DFT results

[HISS] Rh2CoSe6 in C2/m, (110) surface, 14.3 Å film: electron work function = 5.6 eV
[r2SCAN] Se2 Zr3 in I4/mmm, (100) surface, 3.7 Å slab: electron work function = 3.4 eV
[rMS-RPBEl] Au2 Ba1 Sn1 in R-3m, (10-10) surface, 8.2 Å slab: electron work function = 3.2 eV
[r2SCAN+rVV10] Al2 Cu4 Zn3 in P-3m1, (10-10) surface, 14.3 Å slab (remark: doubtful: the cells may differ in a second way, such as a distortion that only some of them made, so their differences needn't come from the stated change): electron work function = 4.4 eV
[HSE06] Ag4 Au1 in I4/mmm, (110) surface, 8.1 Å slab: electron work function = 4.1 eV
[PBEsol] Ga2 Ir1 La1 Ru1 in I-4m2, (100) surface, 6.5 Å slab: electron work function = 4.1 eV
[vdW-DF-cx] Sb1 Ta1 Ti1 in I4/mmm, (001) surface, 14.3 Å slab: electron work function = 3.4 eV
[r2SCAN] orthorhombic MnCoGe, (001) surface, 10.5 Å slab: electron work function = 4.5 eV
[HSE12s] Bi1 In4 in C2/m, (001) surface, 11.0 Å slab: electron work function = 4.0 eV
[PBEsol] Hg1 P2 in P63/mmc, (11-20) surface, 9.9 Å slab: electron work function = 5.0 eV
[WC] SrLa2, (110) film, about 8 Å thick, with Ba for the outermost Sr: electron work function = 1.4 eV
[rVV10] Re1 S5 Se1 Ta2 in Cm, 2D sheet, 1 ML (remark: doubtful): electron work function = 6.0 eV
[HSE06] Ni3 Si4 in R-3m, (11-20) surface, 9.0 Å slab: electron work function = 4.9 eV
[LDA] Al3 Co1 Rh2 in P4/mmm, (101) surface, 11.1 Å slab: electron work function = 4.0 eV
[PBEsol] Ag1 Ba1 P1 in P63/mmc, (11-20) surface, 6.6 Å slab: electron work function = 3.6 eV
[LDA] C1 Si4 in I41/amd, (101) surface, 10.4 Å slab: electron work function = 5.2 eV
[r2SCAN] Ga2 Ge2 La1 in P-3m1, (11-20) surface, 6.6 Å slab: electron work function = 3.7 eV
[LDA] Nb4 Sn3 in I4/mmm, (101) surface, 10.6 Å slab: electron work function = 4.0 eV
[PBEsol] TaPd3 in Pmmn, (001) surface, 4.8 Å film: electron work function = 5.0 eV
[r2SCAN] Hf4 Rh5 Sc1 in P4/mmm, (101) surface, 12.6 Å slab: electron work function = 3.7 eV
[r2SCAN] Cu2 La2 O5 in Pbam, (010) surface, 20.8 Å slab: electron work function = 4.0 eV
[AM05] Au1 Ga1 Mg6 in I4/mmm, (100) surface, 4.9 Å slab: electron work function = 3.4 eV
[HSE06] Ni3 V2 in Cmcm, (100) surface, 6.3 Å slab (remark: doubtful): electron work function = 4.1 eV
[r2SCAN] Ba1 Rh2 Sn1 in P63/mmc, (10-10) surface, 11.8 Å slab: electron work function = 3.1 eV
[r2SCAN] ScIrGa in Pnma, (001) surface, 3.7 Å film: electron work function = 3.9 eV
[LDA] Bi1 Cu2 Sc2 in P4/mbm, (101) surface, 10.0 Å slab: electron work function = 3.1 eV
[LDA] Co2 Ni1 Si3 in P-3m1, (11-20) surface, 7.8 Å slab: electron work function = 5.1 eV
[PBEsol] Ag3O4 (trisilver tetroxide) in P21/c, (010) surface, 13.8 Å slab: electron work function = 6.1 eV
[PBEsol] Cu2 Ti1 in Cmcm, (010) surface, 11.3 Å slab: electron work function = 4.6 eV
[PBEsol] C1 La6 N2 in P-1, (110) surface, 9.2 Å slab: electron work function = 2.6 eV
[PBEsol] Al5 Co4 Ta1 in P4/mmm, (110) surface, 4.0 Å slab: electron work function = 4.7 eV
[MS-PBEl] Fe1 Pt4 in R-3m, (10-11) surface, 9.4 Å slab: electron work function = 5.3 eV